{"formula": "tetragonal IrMoTi3", "sg": "No. 107", "case": "(103) face", "xc": "r2SCAN meta-GGA", "surface energy γ [J m-2]": 2.39}
{"formula": "triclinic V7CrLa8O32", "sg": "No. 1", "case": "(100) face", "xc": "r2SCAN meta-GGA", "surface energy γ [J m-2]": 0.58}